Computed values

## gallium monoarsenide (GaAs) (F-43m, No. 216), in tension along [210], other stresses relaxed
r2SCAN meta-GGA results
lateral strain ε<sub>lat</sub> parallel to [001] at 15% axial extension: -6.0 %
lateral strain ε<sub>lat</sub> parallel to [001] at 17.5% axial extension: -7.1 %
lateral strain ε<sub>lat</sub> parallel to [001] at 20% axial extension: -8.5 %
lateral strain ε<sub>lat</sub> parallel to [001] at 22.5% axial extension: -9.9 %
lateral strain ε<sub>lat</sub> parallel to [001] at 25% axial extension: -12.0 %
lateral strain ε<sub>lat</sub> parallel to [001] at 27.5% axial extension: -13.8 %